| Crystal | Space group | Theory | Remark | Result | experiment |
|---|---|---|---|---|---|
| alpha-lithium boronitride | - | r²SCAN | - | in-plane (ab) hole effective mass 0.99 mₑ | - |
| bismuth cadmium zirconium oxide BiCd2ZrO6 | R3, No. 146 | HSE06 | - | calculated band-gap energy 0.27 eV | - |
| Ti4WRu5 intermetallic | P4/mmm, No. 123 | r²SCAN | - | Bader partial charge averaged over Ti sites 1.45 e; Bader partial charge averaged over W sites 0.60 e; Bader partial charge averaged over Ru sites -1.28 e | - |
| C5H8BrIN2OS | P-1, No. 2 | r2SCAN+rVV10 | - | pressure coefficient of the band gap dE_g/dP -46.1 meV/GPa; calculated band gap volume deformation potential 0.52 eV; calculated dE_g^dir/d ln V 0.52 eV; modulus of hydrostatic compression 11.4 GPa | - |
| AgAu3Zn4 intermetallic | R-3m, No. 166 | r²SCAN | - | reflectance at 450 nm 63 %; reflectance at 550 nm 63 %; reflectance at 633 nm 72 %; reflectance at 650 nm 77 % | - |
| barium silver arsenide BaAg6As2 | P4/mmm, No. 123 | r²SCAN | - | principal EFG component V_zz at the Ba site 1.43 ×10²¹ V/m²; Ba-site field-gradient asymmetry parameter 0.00; modulus of the barium nuclear quadrupole coupling e²Qq/h 8.15 MHz; frequency of the uppermost Ba NQR line 4.08 MHz; principal EFG component V_zz at the As site 19.8 ×10²¹ V/m²; As-site field-gradient asymmetry parameter 0.00 | - |
| V3W intermetallic | Immm, No. 71 | r²SCAN | - | electron occupation of the 3d subshell per vanadium atom 4.0; V 3d-band center vs. E_F (occupied states) -1.42 eV; electron occupation of the 5d subshell per tungsten atom 5.1; W 5d-band center vs. E_F (occupied states) -2.21 eV | - |
| C26H34N2O4 | P1, No. 1 | r2SCAN+rVV10 | - | hull distance 193 meV per atom; cohesion energy 4.70 eV/atom; calculated density 1.28 g/cc | - |
| TiNb2Mo | P4/mmm | r²SCAN | - | imaginary dielectric function ε_2 (interband only) at 3 eV 19; imaginary dielectric function ε_2 (interband only) at 5 eV 19 | - |
| calcium lead telluride Ca5PbTe6 | C2/m, No. 12 | r2SCAN+rVV10 | - | calculated band-gap energy 2.25 eV | - |
| manganese titanium oxide MnTiO4 | Cccm, No. 66 | r2SCAN+U | - | electron occupation of the 3d subshell per manganese atom 4.8; manganese 3d band centre (filled states only, valence band top at zero) -4.03 eV; electron occupation of the 3d subshell per titanium atom 1.8; titanium 3d band centre (filled states only, valence band top at zero) -3.70 eV; electron occupation of the 2p subshell per oxygen atom 4.9; oxygen 2p band centre (filled states only, valence band top at zero) -2.95 eV | - |
| NaCaTlSn intermetallic | F-43m, No. 216 | r²SCAN | - | CBM effective mass 0.14 mₑ | - |
| Al3Sn(BO3)4 | R32 | r²SCAN | - | m_e* (DOS) 4.4 mₑ; N_C (300 K) 2.3e+20 cm^-3; separation between the lowest conduction band and the next one of the same spin 0.09 eV; effective mass (holes) 8.4 mₑ; m_h* (DOS) 9.2 mₑ; 300 K effective density of valence-band states N_V 7e+20 cm^-3 | - |
| BaMoON2 | C222_1, No. 20 | r²SCAN | - | pressure coefficient of the band gap dE_g/dP -23.5 meV/GPa; calculated band gap volume deformation potential 2.66 eV; calculated dE_g^dir/d ln V 2.66 eV; modulus of hydrostatic compression 113 GPa | - |
| calcium rhodium germanide CaRhGe3 | I4mm, No. 107 | r²SCAN | metallic, and in good metals electrons carry most of the heat | electron thermal conductivity k_e at 300 K (WF law) 23 W m⁻¹ K⁻¹; B/G 2.83; v_l 4.70 km s⁻¹; S-wave velocity V_S 2.30 km s⁻¹; mean acoustic wave velocity 2.59 km s⁻¹; Debye temperature 287 K; minimum lattice thermal conductivity 0.72 W m⁻¹ K⁻¹ | - |
| Ag2CdIn2 intermetallic | C2/m, No. 12 | r²SCAN | - | mean Ag Bader volume 20.3 Å³; mean Cd Bader volume 21.0 Å³; mean In Bader volume 24.1 Å³ | - |
| LiScPtAl intermetallic | F-43m, No. 216 | r²SCAN | - | colour parameter L* 74; a* -10; CIELAB b* -1; chroma C* 10 | - |
| LiCu2BP2O8(OH)2 | P212121 | r²SCAN | - | hull distance 0.0 meV per atom; cohesion energy 4.97 eV/atom; calculated density 3.33 g/cc | LiCu2BP2O8(OH)2 (monoclinic): density 3.528 g/cm³ (single crystal, X-ray density) |
| Zr3NiCuAuAl3 | P-6, No. 174 | r²SCAN | - | electron occupation of the 5d subshell per gold atom 9.4; Au 5d-band center vs. E_F (occupied states) -5.77 eV; electron occupation of the 3p subshell per aluminum atom 2.5; Al 3p-band center vs. E_F (occupied states) -3.09 eV | - |
| silver manganese zirconium oxide Ag3Mn4ZrO12 | Im-3, No. 204 | r2SCAN+U | - | mean Ag Bader volume 14.5 Å³; mean Mn Bader volume 7.0 Å³; mean Zr Bader volume 10.5 Å³; mean O Bader volume 10.4 Å³ | - |
| Ca2MgAsN | P4/mmm, No. 123 | r²SCAN | - | 11 component of the elastic stiffness tensor in Voigt notation 159 GPa; 12 component of the elastic stiffness tensor in Voigt notation 18.1 GPa; 13 component of the elastic stiffness tensor in Voigt notation 35.8 GPa; 33 component of the elastic stiffness tensor in Voigt notation 167 GPa; 44 component of the elastic stiffness tensor in Voigt notation 67.4 GPa; 66 component of the elastic stiffness tensor in Voigt notation 47.7 GPa | - |
| zirconium aluminum oxide Zr6AlO | R-3, No. 148 | r²SCAN | - | K_0 114 GPa | - |
| rubidium magnesium chloride RbMg2Cl5 | Cmcm, No. 63 | r2SCAN+rVV10 shifted to the HSE06 gap | - | direct optical absorption onset E_onset at 1 μm⁻¹ 6.44 eV; calculated energy difference ΔE (absorption onset minus band gap) 0.34 eV; direct optical absorption onset E_onset at 10 μm⁻¹ 7.32 eV; direct absorption coefficient at 589 nm 0.00 per μm; maximum theoretical PV efficiency for a 0.5-micrometer-thick absorber (direct absorption only) 0.0 % | - |
| La4Mg5 | I4/mmm | r²SCAN | - | net spin moment 0.00 μ_B/atom | - |
| PtAu2In6 intermetallic | Immm, No. 71 | r²SCAN | - | K_0 85 GPa | - |
| Zr3In2Al | P4/mmm | r²SCAN | - | first-neighbor distance r(Zr–Al) 2.97 angstrom; In–In nearest-neighbor distance 3.11 angstrom; Zr–Zr nearest-neighbor distance 3.11 angstrom | - |
| Mg3Pt5 intermetallic | Pbam, No. 55 | r²SCAN | - | reflectance at 450 nm 60 %; reflectance at 550 nm 64 %; reflectance at 633 nm 64 %; reflectance at 650 nm 65 % | - |
| yttrium indium selenide Y2InSe | Cmcm, No. 63 | r2SCAN+rVV10 | - | electron occupation of the 4p subshell per selenium atom 4.6; Se 4p-band center vs. E_F (occupied states) -4.83 eV | - |
| cesium potassium rhenium sulfide CsKReS4 | P2_1/m, No. 11 | r2SCAN+rVV10 | - | Re 5d PDOS at E_F (states/eV/Re atom) 1.29; S 3p PDOS at E_F (states/eV/S atom) 0.38 | - |
| V2Co21B6 | Fm-3m | r²SCAN | - | g(E_F) 0.71 per eV per atom | - |
| Ba2VO2F5 | P-1, No. 2 | r²SCAN | - | VB1–VB2 splitting 0.05 eV | - |
| MgMnB2O5 | P-1, No. 2 | r2SCAN+U | - | shear modulus G 52.3 GPa; modulus of elasticity 138 GPa; negative ratio of transverse to axial strain 0.31; calculated density 3.35 g/cc; modulus of hydrostatic compression 115 GPa; universal anisotropy index A^U 1.5 | - |